Calculated properties

r2SCAN meta-GGA run on orthorhombic RbLiNp2S4 (Cmcm, No. 63) finished: me* along a = 0.73 m₀, me*[010] = 0.76 m₀
r2SCAN+U+rVV10 run on KSn2VCl8 (P-1) finished: me*[010] = 2.9 m₀, electron mass 6° off the a-axis = 45 m₀
r2SCAN meta-GGA run on trigonal TlAgZrF6 (P312, No. 149) finished: electron effective mass in the ab plane = 0.73 m₀, effective mass of electrons along the crystallographic c axis = 0.97 m₀
r2SCAN+rVV10 run on monoclinic RbK2InCl4 (P2/m, No. 10) finished: me*[010] = 0.55 m₀, electron mass 2° off the ab-plane normal = 0.75 m₀, electron mass 2° off the a-axis = 1.1 m₀
r2SCAN+U+rVV10 run on monoclinic Rb3VBr6 (P2_1/c, No. 14) finished: conduction-band effective mass 18° off the bc-plane normal = 21 m₀, me*[010] = 33 m₀
r2SCAN+rVV10 run on monoclinic PtGeS4 (C2/m, No. 12) finished: me*[010] = 0.39 m₀, me* at 14° from c = 0.65 m₀, conduction-band effective mass 14° off the bc-plane normal = 1.7 m₀
r2SCAN meta-GGA run on orthorhombic Ba3Cu3Sc3InO12 (I222, No. 23) finished: me* along a = 2.1 m₀, me*[010] = 5.9 m₀, effective mass of electrons along the crystallographic c axis = 6.0 m₀
r2SCAN meta-GGA run on tetragonal La2Cd2SbPO2 (P4mm, No. 99) finished: electron effective mass in the ab plane = 0.35 m₀, effective mass of electrons along the crystallographic c axis = 0.71 m₀
r2SCAN+U run on CaMn(PO4)2 (C2/m) finished: me*[010] = 11 m₀, me* at 41° from c = 14 m₀
r2SCAN+rVV10 run on triclinic C14H28Cu2O20 (P-1, No. 2) finished: me* along a = 3.9 m₀
r2SCAN+U run on eldfellite (sodium ferric sulfate) finished: electron effective mass m* parallel to the reciprocal axis a* = 24 m₀
r2SCAN meta-GGA run on NaVIO6 (P312) finished: electron effective mass in the ab plane = 5.3 m₀